Q: What does DFT (PBEsol) give for orthorhombic Pt2PdB in Cmcm?
A: The average volume per atom is 13.1 Å³ per atom.